DFT results

A15 Mo₃Sn in Pm3̄n, cubic, -2% equibiaxial strain in (001)
functional: HISS
average volume per atom: 15.6 Å³/atom

CsSrI₃ in Cmcm, orthorhombic
functional: HSE
average volume per atom: 49.4 Å³/atom